Formula, Space group, experiment, Theory, MLIP-predicted bulk modulus (Reuss average) at 300 K [GPa]
Ca4ScRh6P6 (calcium scandium rhodium phosphide), Im-3m, -, "a learned potential, Reuss's bound at 300 K, on a structure that the potential relaxed and DFT didn't", 128.9
protactinium, Fm-3m, "Pa (Pa-I, body-centered tetragonal, I4/mmm): bulk modulus = 118 GPa (298 K, isothermal, Birch-Murnaghan fit, high-pressure X-ray diffraction)", "PET-OMat, Reuss's bound at 300 K (on a structure that the potential relaxed and DFT didn't)", 78